Computed values

DFT (LDA) predicts that Rb2FCl (P4/mmm) (remark: doubtful) has a hole mass (harmonic mean over directions) of 3.137 m_e.

rev-vdW-DF2 predicts that Sn3CdO4 (P3m1) has a hole mass (harmonic mean over directions) of 0.490 m_e.